When a neutral Ge vacancy in HfFeGe in P4/nmm (24-atom cell) is calculated with HSE, the density of states within about 0.4 eV of the Fermi level is 0.373 states/eV per atom, the spin polarisation near the Fermi level is -26.24 %, the net spin moment of the cell is 19.33 μB and the largest spin moment on one atom is 2.900 μB.

When the Se_{Br} defect in tetragonal Cs₂SnBr₂Cl₄ in I4/mmm, #139 (1 out of 8) is calculated with r²SCAN+D3(BJ) (remark: doubtful: it includes the strain energy of another functional's geometry), the substitution energy is 2.66 eV.

When tetragonal Ag₃Cu₄ in I4mm, #107 is calculated with r²SCAN, the formation energy is 0.08 eV/atom.

When the (110) surface plane of cubic YScAuAg in F-43m, #216 (t_film = 9.8 Å) is calculated with r²SCAN+D3(BJ)-ATM, the surface energy is 1.25 J/m2.